Computed values

compound & system & functional & minimum Sc-Cu distance [Å] & Sc solute Bader net charge [e] & dilation normal to the GB plane relative to the clean GB [Å] \\
\hline
Sc at the Σ11 (113)[1$\bar{1}$0] STGB of Cu (fcc) & substitutional at Cu site, 4.72 solute atoms/nm² & r²SCAN & 2.53 & 1.55 & 0.34 \\